LaRh2Ge2 (I4/mmm, #139) (cell and coordinates from the r²SCAN meta-GGA) was studied in r2SCAN + Boltzmann transport with a constant relaxation time (remark: this method missed its lab check on Hall coefficients for a constant mean free path; a component's sign depends on the scattering that is assumed; so anisotropic that a polycrystal's value can lie far from the mean), where its normal Hall coefficient at 295 K (low field along a, negative for n-type conduction) equals 4.89 ×10⁻¹⁰ m³/C, its 295 K low-field ordinary Hall coefficient (B along c, electrons negative, holes positive) equals 2.59 ×10⁻¹⁰ m³/C and its directionally averaged low-field Hall coefficient R0 at T = 295 K equals 4.12 ×10⁻¹⁰ m³/C. gaseous Nb(NtBu) (name: (tert-butylimido)niobium) was studied in CCSD(T)//ωB97X-D3(BJ) (remark: not checked against measurements; spin-contaminated), where its vertical electron affinity EA_v equals 0.99 eV, its adiabatic electron affinity equals 1.05 eV and its anion vertical detachment energy equals 1.04 eV. Within PBE0-D3(BJ), gaseous ScCp2(OtBu) is found to have a shortest Sc-C bond in the coordination sphere of the central atom of 2.477 Å, a maximum Sc-C distance between the central atom and its ligands of 2.504 Å, a Sc-O bond distance, center to ligand of 1.870 Å, an intrinsic atomic orbital charge on the central Sc of 1.33 e and a Bader partial charge on the Sc centre of 1.91 e. BaSnO3 perovskite (I4/mcm, cell relaxed at zero pressure) was studied in DFT (LDA) (remark: this method missed its lab check; its symmetry isn't settled), where its computed band gap equals 1.22 eV. Within DFT (LDA), polar orthorhombic (Pca21) Hf0.5Zr0.5O2 with Sn on 6.25% of the cation sites (zero stress, single Hf15Zr15Sn2O64 SQS, single domain, axis 1 ∥ long axis, axis 3 ∥ P (fluorite reference)) (remark: not checked against measurements) is found to have an elastic modulus C11 of 395 GPa, an elastic modulus C22 of 401 GPa, an elastic modulus C33 of 383 GPa, an elastic modulus C23 of 133 GPa, an elastic modulus C13 of 120 GPa and an elastic modulus C12 of 161 GPa. gaseous Bi(OtBu) (name: (tert-butoxo)bismuth) was studied in r2SCAN-D4//ωB97X-D3(BJ) (remark: not checked against measurements), where its ionisation energy (vertical) equals 7.34 eV, its adiabatic ionization energy (AIE) equals 7.31 eV, its vertical electron affinity EA_v equals 0.98 eV, its adiabatic electron affinity equals 1.20 eV and its anion vertical detachment energy equals 1.19 eV. The reaction Hf(NMe2)4 → Hf(NMe2)3* + NMe2* (Hf(NMe2)4 = tetrakis(dimethylamido)hafnium) at a full inhibitor layer of butylphosphonic acid (bound by BuPO3H2 + OH* → PC4H10O3* + H2O; 5.6 per nm²), less one molecule per cell, on Cu2O(100) model of the Cu native oxide, with 5.6 bridging OH sites per nm² (1.43 nm² slab cell, gas phase at 10 Pa) was studied in transition-state theory on r2SCAN+rVV10 (remark: not checked against measurements; from a constrained structure, not a true saddle; the reference layer relaxed to a lower form; with estimated vibrations), where its log10 of the prefactor of the reaction from the adsorbed state in s⁻¹ at 250 °C equals 9.9 and its log10 of the rate constant from the adsorbed state in s⁻¹ at 250 °C equals -60.4. Within r2SCAN+rVV10, an O atom (bonded to C and Hf; accepting an H bond from O; one of 2 alike) of intact adsorbed Hf(OMe)4 on amorphous Al2O3 with 7.2 OH groups/nm² (adsorbate coverage of 0.90 per nm²) (remark: one small patch, and a learned potential made the glass; the surface is metastable, as it has a lower form; partly dissociated, with a bond stretched by over 18%; a bond of the surface opens) is found to have a length of the O–C bond of 1.41 Å, a length of the O–Hf bond of 2.02 Å, a H···acceptor distance of the hydrogen bond accepted from O of 2.26 Å and a Δz above the uppermost heavy atom of the adsorbate-free surface of 0.7 Å. Within optB86b-vdW, a 5-layer stack of BN in Ab Bc Cb Ba Ab stacking (atomic planes listed from the bottom, A/B/C for anions and a/b/c for cations) (remark: not checked against measurements) is found to have an absolute VBM position (referenced to the vacuum above) of -5.717 eV and a CBM energy referenced to the top-surface vacuum level of -1.700 eV. Within rev-vdW-DF2//r2SCAN+rVV10, the reaction Ru(EtCp)2 → Ru(EtCp)* + EtCp* (Ru(EtCp)2 = bis(ethylcyclopentadienyl)ruthenium) at a full inhibitor layer of hexanethiol (bound by HexSH → C6H13S* + ½ H2; 6.1 per nm²) on bare Cu(111) surface (lateral cell area: 1.48 nm²) (remark: not checked against measurements; from a constrained structure, not a true saddle; the inhibitors move aside, over an unknown barrier) is found to have an apparent barrier (transition state vs. separated reactants) of 11.61 eV, an activation energy from the adsorbed state of 11.98 eV and a TS energy on the inhibited surface relative to that on the uninhibited surface, each at its best site of 11.50 eV. a substrate-free ZrO2 film 6 cation layers thick, cut parallel to the (100) plane of the non-polar Pbcn crystal (pristine surface, indexed using lattice parameters 5.0, 5.6 and 5.2 Å) was studied in HSE06 on r2SCAN+rVV10 geometries (remark: not checked against measurements; the Pbcn crystal isn't quite a minimum; it may have no barrier to the lower form; only metastable; the k-mesh can miss a band edge), where its bulk-based electron affinity of the surface with the higher vacuum level equals 2.70 eV and its electron affinity from the bulk CBM at the surface with the lower vacuum level equals 2.70 eV. A surface Co atom (bonded to 2 H and 9 Co; 0.1 Å above the adsorbate-free surface's top heavy atom) beside reacted Si2H6 (split into H4Si2 (on Co) and 2 × H (on Co)) on pristine Co(0001) (adsorbate coverage of 1.19 per nm²) was studied in RPBE ΔSCF on r2SCAN+rVV10 geometries (remark: its lab check passed, but had no case like this; its calibration, in a metal, may not carry over; other products may be lower; about the mean of a spin-split line), where its Co 2p3/2 core-electron binding energy (CEBE) from EF on a scale anchored to one measured line equals 778.14 eV. the 180° domain wall on the (11-20) plane in wurtzite CuI (armchair IDB, +3% biaxial strain in the c-plane) was studied in DFT-r2SCAN (remark: not checked against measurements), where its σDW equals 41.9 mJ/m², its barrier to domain-wall propagation by one step, whole wall moving together equals 52.2 mJ/m² and its difference in polarization between the domains on either side of the wall equals 48.7 μC/cm2. Within HISS, a Si dangling bond (backed by two N and one O) with P in place of the Si near the interface of Si4O5N2 on Si(001) (a-Si4O5N2 side of interface 1, d = 4.1 Å) (remark: one site in one model; shallow levels aren't counted; includes a wider rearrangement of the stack) is found to have a stable charge state throughout the Si band gap of 0.00 e. The etch step (*O)3Ge(OH) + HF(g) + H2O(g) → (*O)3GeF + H2O(g) + H2O(g) (HF replacing OH, with H2O as the proton's relay; Ge in place of the reacting Si atom) on α-cristobalite SiO2(101) surface with 4.9 single silanols/nm² (periodic slab with a lateral area of 1.63 nm²) was studied in RPBE//r2SCAN+rVV10 (remark: not checked against measurements), where its co-adsorption energy of the two reactant molecules (negative if bound) equals -0.75 eV, its energy of reaction for infinitely separated reactants and products equals -0.23 eV, its relative energy of the adsorbed product state (separated reactants = 0) equals -0.81 eV and its product desorption energy (total for both gas molecules) equals 0.58 eV. Within r2SCAN on HSE06 geometries, the Zn_Ga–Zn_Ga center in InGaZnO4 (P2/m, #10) (Ga and Zn ordered in rows, charge 0, spin 1, about C2h symmetry, nucleus: Zn with 4 O at 1.93 to 2.01 Å, part of the defect, 2.01 Å from the atom with the most spin, mean of 2 alike) (remark: the sign means little, as η is near 1) is found to have a ⁶⁷Zn quadrupolar coupling constant CQ of 13.7 MHz. the aqueous [Zr(H2PO4)(OH)(H2O)6]²⁺ ion (dodecahedral, singlet, ligand bound by 1 phosphoryl O, protonated at phosphoryl O ×2; ligand, in any protonation state: phosphate) was studied in B3LYP-D4/C-PCM with no outer waters, where its distance from the most positive H to its bonded O atom equals 0.972 Å, its zero-point energy correction equals 533.2 kJ mol⁻¹ and its number of atoms coordinated to Zr equals 8. An added F atom (bonded to 3 Al at 1.75 to 2.07 Å; 1.1 Å into the amorphous Al2O3 from the interface at the N face (000-1) of Al0.25Ga0.75N) at an O vacancy with added 2 F (charge 0; 1.2 Å into the amorphous Al2O3 from the interface at the N face (000-1) of Al0.25Ga0.75N) in a stack of Al2O3/Al0.25Ga0.75N(0001) interface was studied in HSE06 ΔSCF (remark: atoms' shifts narrowly missed their lab check; one small model of the interface; the glass has partly ordered), where its F 1s core-level energy below the Al0.25Ga0.75N valence band maximum, with one-point calibration to experiment equals 684.73 eV. Within DD-RSH-CAM, the point defect Ti_Ge in α-GeSe (remark: unreliable, as a larger cell changes the relaxation energy greatly; this method missed its lab check on levels) is found to have a relaxation energy E_rel (electron capture, initial charge +1) of 0.18 eV and a mean phonon energy Eph for capture of an electron by the +1 charge state of 22 meV. Ga_Ti at an edge ⟨a⟩ dislocation with a prismatic glide plane in Ti (P63/mmc, #194) (b = 1/3⟨11-20⟩, line direction [0001], slip plane (1-100), one defect per 9.2 Å of dislocation line) was studied in DFT-PBEsol, where its bulk value of the shortest Ga bond length equals 2.81 Å and its net charge on the gallium atom from Löwdin population analysis, in the bulk equals -1.10 e. Within LAK on r2SCAN geometries, an In atom (bonded to 6 O; 2.66 Å from the defect) at an O vacancy (charge +2; the missing O was bonded to 4 In; nearest metals In at 2.0 Å, In at 2.4 Å, In at 2.5 Å, In at 2.7 Å and In at 3.2 Å) in am-In2O3 (remark: such values missed their lab check, which had only other elements; a learned potential made the glass; includes a lasting rearrangement of the glass; the sign means little, as η is near 1) is found to have a C_Q(¹¹⁵In) of -151 MHz. Within CCSD(T)//ωB97X-D3(BJ), the gas-phase ion-pair formation e⁻ + WCpH → WCp⁺ + H⁻ + e⁻ (remark: not checked against measurements; a ground state's spin is unsure) is found to have a thermochemical threshold Eth(0 K) of 9.12 eV. Within rev-vdW-DF2, MoO(HCl)(NH2)(ads) on β-Mo2N(001) (Mo/N-term.) (remark: some starts fell apart, so it may be short-lived) is found to have an intra-adsorbate N–H bond length of 1.03 Å and an intra-adsorbate Mo–O bond length of 1.80 Å. Within HSE06 on r2SCAN+rVV10 geometries, perovskite SrZrO3 ((001) film at -3% biaxial strain, space group P21/m) (remark: not checked against measurements) is found to have a computed band gap of 5.44 eV.